Formula  Case  Theory  Remark  Result
beta-Si3N4  Gd_Si center  r²SCAN  this charge state isn't settled  nearest-neighbour Gd–N distance, charge state +2 2.23 Å; Gd dopant offset from the lattice site at q = +2 2.26 Å; nearest-neighbour Gd–N distance, charge state +1 2.22 Å; Gd dopant offset from the lattice site at q = +1 2.15 Å
clean RuAl(110)  surface Ru atom (bonded to 6 Al and 4 Ru, and to Cl and Mo of the adsorbate; 0.3 Å above the adsorbate-free surface's top heavy atom) beside reacted MoO2Cl2 (split into Cl2MoO (on Al and Ru) and O (on Al and Ru)), coverage 1.00 per nm²  r2SCAN on r2SCAN+rVV10 geometries  other products may be lower  Bader atomic charge q(Ru) in the electronic ground state -1.32 e; Bader charge on core-ionised Ru, counting the hole's positive charge -1.24 e